| Crystal | Case | Theory | Remark | Result |
|---|---|---|---|---|
| O_i near the a-HfO2/a-Al2O3 interface | site in a-Al2O3 at 0.9 Å from interface no. 2, bound to 2 O in the +2 state and to 2 Al plus 2 Hf in the -2 state | TASK | one site in one model; a metastable level in HSE06; the glass itself may hold the carrier; includes a wider rearrangement of the stack; the defect moves or rebonds away from this site; not converged with the cell's size; the same calculation in HSE06 missed its lab check | ε(0/-1) − E_VBM, a-HfO2 0.95 eV; ε(-1/-2) − E_VBM, a-HfO2 0.69 eV |
| interstitial O near the interface of amorphous HfO2 on amorphous SiO2 | 5.0 Å into the amorphous SiO2 from interface 1, bonded to 1 O + 1 Si at charge 0, bonded to 2 Si at charge -2 | hybrid DFT (HSE06) | one site in one model; this method missed its lab check | ε(0/-2) − E_VBM, a-HfO2 3.52 eV; thermodynamic transition level (0/-2), energy below the conduction band minimum of amorphous HfO2 2.04 eV; ε(0/-2) − E_VBM, a-SiO2 4.29 eV; thermodynamic transition level (0/-2), energy below the conduction band minimum of amorphous SiO2 3.19 eV |